Simulation summary

We ran HSE on orthorhombic lithium borohydride monoammoniate (Li(NH3)BH4) (space group Pnma, No. 62) and found that its calculated direct gap Eg^dir is 7.38 eV and its calculated Eg (with SOC) is 7.38 eV. We ran HSE on Cs2RuCl2F4 (space group Fmmm) and found that its calculated direct gap Eg^dir is 2.27 eV. We ran r²SCAN on Y3GeSe2 (space group Immm) and found that its Y 4d electron count per atom (filled states) is 2.0, its Ge 4s electron count per atom (filled states) is 1.3, its band center ε_4s − EF of occupied Ge states is -8.59 eV, its Ge 4p electron count per atom (filled states) is 3.3, its band center ε_4p − EF of occupied Ge states is -2.09 eV and its Se 4p electron count per atom (filled states) is 4.7. When tetragonal TiNb5Ir2 (space group P-4m2, No. 115) is calculated with r²SCAN, the electronic density of states N(EF) with SO coupling is 0.53 per eV per atom and the binding energy per atom relative to free atoms (SOC included) is 6.69 eV per atom. When KScNb6Cl18 (space group R3) is calculated with r²SCAN, the V/N is 24.2 Å3/atom. When KCmS2 (space group R-3m) is calculated with r2SCAN+rVV10, the V/N is 26.6 Å3/atom. We ran r2SCAN+rVV10 on Ba6Bi2AsS (space group P21/c) and found that its Ba 5d partial density of states at the Fermi level per eV per Ba atom is 0.45, its Bi 6s partial density of states at the Fermi level per eV per Bi atom is 0.014, its Bi 6p partial density of states at the Fermi level per eV per Bi atom is 0.11, its As 4s partial density of states at the Fermi level per eV per As atom is 0.009, its As 4p partial density of states at the Fermi level per eV per As atom is 0.065 and its S 3p partial density of states at the Fermi level per eV per S atom is 0.028. We ran r²SCAN on Sc6Co5Rh (space group Cmmm) and found that its resistivity × MFP, worst axis is 24.9 ×10⁻¹⁶ Ω m² and its transport spin polarization is 1 %. When orthorhombic CaAuZn (space group Pnma, No. 62) is calculated with r²SCAN, the calculated Eg (with SOC) is 0.00 eV. When EuCrAmSnO6 (space group F-43m) is calculated with r2SCAN+U, the nearest-neighbour bond length d(Cr–O) is 1.95 angstrom, the nearest-neighbour bond length d(Sn–O) is 2.01 angstrom, the nearest-neighbour bond length d(Am–O) is 2.80 angstrom and the nearest-neighbour bond length d(Eu–O) is 2.80 angstrom. When monoclinic Sr3CaCuCo3O12 (space group Pm, No. 6) is calculated with r2SCAN+U, the nearest-neighbour bond length d(Co–O) is 1.79 angstrom, the nearest-neighbour bond length d(Cu–O) is 1.92 angstrom, the nearest-neighbour bond length d(Ca–O) is 2.39 angstrom and the nearest-neighbour bond length d(Sr–O) is 2.47 angstrom. When ScIn2 (space group I41/amd) is calculated with r²SCAN, the lightness (L*) is 83, the CIELAB a* is 0.00, the b* value is 4 and the CIELAB chroma C* is 4. We ran r2SCAN+rVV10 on La5RuSe4 (space group I4/m) and found that its V/N is 28.3 Å3/atom. When orthorhombic NaAgGeBr4 (space group Imma, No. 74) is calculated with r2SCAN+rVV10, the formation energy relative to the convex hull is 38 meV atom⁻¹, the atomization energy per atom is 2.88 eV per atom and the D_calc is 4.30 g/cm³. When orthorhombic Ni2Rh (space group Immm, No. 71) is calculated with r²SCAN, the mean Ni Bader volume is 10.6 Å3 and the mean Rh Bader volume is 14.4 Å3. We ran HSE on monoclinic MgMn4Ta4Nb4O24 (space group P2, No. 3) and found that its calculated energy band gap is 1.29 eV.